Simulation summary

FeRhIrGe (I-4m2)
functional: r²SCAN
mass density: 12.90 g/cm³
signed distance to the hull of all other phases (positive above): 87 meV per atom
atomisation energy per atom: 5.57 eV per atom
electronic DOS g(E<sub>F</sub>): 0.26 per eV per atom

Li<sub>7</sub>Ag<sub>32</sub>InO<sub>2</sub>F<sub>38</sub> (P-4, #81), nonmagnetic calculation
functional: r²SCAN
mass density: 7.00 g/cm³
atomisation energy per atom: 3.29 eV per atom